Computed values

We ran r2SCAN meta-GGA on Tb$_2$Ni$_6$CdAl$_8$Si (Cmmm) and found that its density is 6.26 g/cm³ and its states at Fermi level is 0.328 per eV per atom.

When calcite-type AlBO$_3$ (temperature: 300, grain: 20) is calculated with Boltzmann equation in PET-MAD, on a structure that the potential relaxed and DFT didn't, the mean lattice thermal conductivity at 300 K by the Boltzmann equation in a learned potential is 40.62 W/(m K), the lattice thermal conductivity in its best direction at 300 K by the Boltzmann equation in a learned potential is 41.03 W/(m K), the lattice thermal conductivity in its worst direction at 300 K by the Boltzmann equation in a learned potential is 39.82 W/(m K), the ratio of the best direction's lattice thermal conductivity to the worst's at 300 K by the Boltzmann equation in a learned potential is 1.03, the mean lattice thermal conductivity with one isotope of each element at 300 K by the Boltzmann equation in a learned potential is 41.20 W/(m K) and the mean width of the phonons, as a share of their frequency, at 300 K by the Boltzmann equation in a learned potential is 0.59 %.

When CaScZnGaAs2O2 (R3m) is calculated with r2SCAN meta-GGA, the formation energy is -1.8 eV/atom.

When Be2GeN2 (Cmc21) is calculated with HSE06 hybrid DFT, the calculated least direct gap is 0.83 eV.